We ran r2SCAN+U+rVV10 on orthorhombic ordered TiBr0.5Cl1.5 (space group Ima2) and found that its magnetic moment is 0.0 Bohr magnetons per atom.
We ran r2SCAN+U on triclinic iron tungstate (space group P-1) and found that its magnetic moment is 0.7 Bohr magnetons per atom.